Calculated properties

Within rev-vdW-DF2 with HSE06 band edges, F_{P} in AlGa3P4 (space group #215) (ordered alloy, elemental reference states for all atomic chemical potentials) (remark: not checked against measurements) is found to have a ΔH_f (E_F = E_VBM + E_g/2) of -1.30 eV and a preferred defect charge q with the electron chemical potential at mid-gap of 0.00 e.
Within r2SCAN with HSE06 band edges, Mn on Ba's site in tetragonal BaTiO3 (space group P4mm) (with the pure elements as reservoirs) (remark: the perfect host is probably unstable at 0 K; not checked against measurements) is found to have a ΔH_f (E_F = E_VBM + E_g/2) of 3.11 eV and a preferred defect charge q with the electron chemical potential at mid-gap of 1 e.
Co on Sc's site in cubic Sc2O3 (space group Ia-3) (on the 8a site with 6 O neighbours at a mean 2.12 Å, with the pure elements as reservoirs) was studied in rev-vdW-DF2 with HSE06 band edges (remark: not checked against measurements), where its ΔH_f (E_F = E_VBM + E_g/2) equals 7.21 eV and its preferred defect charge q with the electron chemical potential at mid-gap equals 0.00 e.
Within r2SCAN with HSE06 band edges, Si_{Pb} in orthorhombic ZrPbO3 (at the 4g position with 4 O nearest neighbors at 2.50 Å on average, using the elemental phases as reservoirs) (remark: a lower state may be missing; not checked against measurements) is found to have a ΔH_f (E_F = E_VBM + E_g/2) of -2.16 eV and a preferred defect charge q with the electron chemical potential at mid-gap of 2 e.